the aqueous cleavage of the Ga-N bond of Ga(OH)2(H2O)-NHGa(OH)2(H2O) (a cluster model of GaN) by oxalic acid, 3 further explicit waters, etchant at 1 mol/L, a path on which the metal first binds the new group by B3LYP-D4/C-PCM (remark: this method missed its lab check; rough, as its top isn't a saddle; the metal has fewer neighbors than in many solids, so may react far more easily than its film; the metal may hold too few waters; ωB97M-V's barriers on metals are below measured ones; forms with a further bridge, which can be much lower, were left out) => ΔG(lower → upper point) at T = 25 °C using the barrier-determining pair from ωB97M-V 74.2 kJ mol⁻¹
aqueous cleavage of the Sn-O bond of Sn(OH)3-OSn(OH)2CH3 (a cluster model of a tin-oxo resist) by OH⁻, extra explicit H2O: 3, etchant: 1 mol/L, reaction type: hydrolysis by B3LYP-D4/C-PCM (remark: this method missed its lab check; the metal has fewer neighbors than in many solids, so may react far more easily than its film; the metal may hold too few waters; ωB97M-V's barriers on metals are below measured ones; forms with a further bridge, which can be much lower, were left out) => ΔG(lower → upper point) at T = 25 °C using the barrier-determining pair from ωB97M-V 26.4 kJ mol⁻¹
Zn-O bond cleavage in Zn(OH)(H₂O)₂-OZn(OH)(H₂O)₂ (a cluster model for In, Ga, Zn or Sn oxides such as IGZO or ITO) by HF₂⁻ in aqueous solution, 3 extra explicit H2O, [etchant] = 1 M, incoming ligand coordinates to the metal first by B3LYP-D4/C-PCM (remark: this method missed its lab check; the metal has fewer neighbors than in many solids, so may react far more easily than its film; the metal may hold too few waters; ωB97M-V's barriers on metals are below measured ones; forms with a further bridge, which can be much lower, were left out) => ΔG(lower → upper point) at T = 25 °C using the barrier-determining pair from ωB97M-V 46.2 kJ mol⁻¹
Si–O bond cleavage in Si(OSiH₃)₃-OH (a cluster model of SiO₂) by H₂F₃⁻ in aqueous solution, 3 added explicit waters, c(etchant) = 1 mol/L, along the associative path by B3LYP-D4/C-PCM (remark: this method missed its lab check) => ΔG(lower → upper point) at T = 25 °C using the barrier-determining pair from ωB97M-V 66.0 kJ mol⁻¹
aqueous cleavage of the Si-H bond of SiH(SiH3)2-H (a cluster model of silicon) by HO2⁻ (keeping its O-O bond), 3 added explicit waters, c(etchant) = 1 mol/L, along the associative path by B3LYP-D4/C-PCM (remark: this method missed its lab check) => ΔG(lower → upper point) at T = 25 °C using the barrier-determining pair from ωB97M-V 83.1 kJ mol⁻¹
reaction of water with Si(OH)₃–CH₂CH₂SiH₃ (model compound for SiC or SiCO) that cleaves the Si–C linkage in aqueous solution, 3 additional explicit water molecules, pure water, direct pathway without an adduct by B3LYP-D4/C-PCM (remark: this method missed its lab check) => ΔG(lower → upper point) at T = 25 °C using the barrier-determining pair from ωB97M-V 218.5 kJ mol⁻¹
Si(NH₂)₂F-NHSiH₃ + H₃PO₄ reaction in water (Si–N bond breaking, silicon nitride cluster model), 3 added explicit waters, c(etchant) = 1 mol/L, along the associative path by B3LYP-D4/C-PCM (remark: this method missed its lab check; probably overstates the barrier, as another protonated group would leave first; ωB97M-V's Si-N barriers are far below those from measured etch rates) => ΔG(lower → upper point) at T = 25 °C using the barrier-determining pair from ωB97M-V 25.0 kJ mol⁻¹
H₃O⁺-promoted hydrolysis of the Si–Cl bond of Si(OH)₃-Cl in aqueous acid, 3 added explicit waters, c(etchant) = 1 mol/L, along the associative path by B3LYP-D4/C-PCM (remark: this method missed its lab check; probably too high, as the hydronium must stay beside the bond) => ΔG(lower → upper point) at T = 25 °C using the barrier-determining pair from ωB97M-V 69.0 kJ mol⁻¹
cleavage of the Si–O bond in Si(CH₃)(OH)₂-OSi(OH)₃, a molecular model of low-k organosilicate glass, by the F⁻ ion in water, 3 added explicit waters, c(etchant) = 1 mol/L, along the associative path by B3LYP-D4/C-PCM (remark: this method missed its lab check) => ΔG(lower → upper point) at T = 25 °C using the barrier-determining pair from ωB97M-V 68.5 kJ mol⁻¹
oxidation of the Ge–Ge bond in the germanium cluster model GeH(GeH₃)F–GeH₃ by HO₂⁻ in aqueous solution, 3 extra explicit H2O, [etchant] = 1 M, multistep oxidation pathway by B3LYP-D4/C-PCM (remark: this method missed its lab check; ωB97M-V's barriers for Ge and SiGe are far above those from measured etch rates) => ΔG(lower → upper point) at T = 25 °C using the barrier-determining pair from ωB97M-V 65.9 kJ mol⁻¹
rupture of the Ti–N linkage of Ti(OH)₃-NHTi(OH)₃, a molecular model of the oxidised titanium nitride surface, by the Cl⁻ anion in aqueous medium, 3 extra explicit H2O, [etchant] = 1 M, incoming ligand coordinates to the metal first by B3LYP-D4/C-PCM (remark: this method missed its lab check; a lower path may exist; the metal has fewer neighbors than in many solids, so may react far more easily than its film; the metal may hold too few waters; ωB97M-V's barriers on metals are below measured ones; forms with a further bridge, which can be much lower, were left out) => ΔG(lower → upper point) at T = 25 °C using the barrier-determining pair from ωB97M-V 117.8 kJ mol⁻¹
aqueous cleavage of the Ge-Ge bond of Ge(GeH3)(OH)2-GeH3 (a cluster model of germanium) by F⁻ with NH4⁺, microsolvated by 3 additional H2O, c(preassociated etchant) = 1 mol/L, associative path by B3LYP-D4/C-PCM (remark: this method missed its lab check; ωB97M-V's barriers for Ge and SiGe are far above those from measured etch rates) => ΔG(lower → upper point) at T = 25 °C using the barrier-determining pair from ωB97M-V 121.6 kJ mol⁻¹
Si–Si cleavage through NH₃-assisted water attack on SiH(SiH₃)₂-SiH₃ (a molecular model of silicon) in aqueous solution, 3 added explicit waters, c(etchant) = 1 mol/L, along the associative path by B3LYP-D4/C-PCM (remark: this method missed its lab check) => ΔG(lower → upper point) at T = 25 °C using the barrier-determining pair from ωB97M-V 118.8 kJ mol⁻¹
aqueous-phase hydrolysis of the Si-C linkage by H₃O⁺ in the Si(OH)F₂-CH₃ cluster representing a low-κ organosilicate dielectric, 3 added explicit waters, c(etchant) = 1 mol/L, along the associative path by B3LYP-D4/C-PCM (remark: this method missed its lab check; probably too high, as the hydronium must stay beside the bond) => ΔG(lower → upper point) at T = 25 °C using the barrier-determining pair from ωB97M-V 202.1 kJ mol⁻¹
the aqueous cleavage of the Al-O bond of [Al(OH)3-OSi(OH)3]⁻ (a cluster model of a silicate of Al) by HF with H3O⁺, 3 further explicit waters, etchant at 1 mol/L, its parts already together, a path on which the metal first binds the new group by B3LYP-D4/C-PCM (remark: this method missed its lab check; the metal has fewer neighbors than in many solids, so may react far more easily than its film; the metal may hold too few waters; ωB97M-V's barriers on metals are below measured ones; forms with a further bridge, which can be much lower, were left out) => ΔG(lower → upper point) at T = 25 °C using the barrier-determining pair from ωB97M-V 51.5 kJ mol⁻¹
aqueous cleavage of the Si-O bond of Si(CH3)(OCH3)(CH2OC(O)(C(CH3)(=CH2)))-OCH3 by OH⁻, 3 added explicit waters, c(etchant) = 1 mol/L, along the associative path by B3LYP-D4/C-PCM (remark: this method missed its lab check) => ΔG(lower → upper point) at T = 25 °C using the barrier-determining pair from ωB97M-V 60.9 kJ mol⁻¹